Computed values

With LAK on r2SCAN geometries, we obtain for an O atom (bonded to 1 In and 2 Zn; 2.83 Å from the defect) at an O vacancy holding one H (charge -1; as H on metal; the missing O was bonded to 3 In and 1 Ga; nearest metals Ga at 2.0 Å, Ga at 2.2 Å, In at 2.3 Å, In at 2.3 Å and In at 2.9 Å) in am-InGaZnO4 (remark: such values missed their lab check; a learned potential made the glass; metals trap two of the electrons, and in HSE06 such forms are almost never as stable as charge +1; includes a lasting rearrangement of the glass; the sign means little, as η is near 1) a C_Q(¹⁷O) of -3.65 MHz.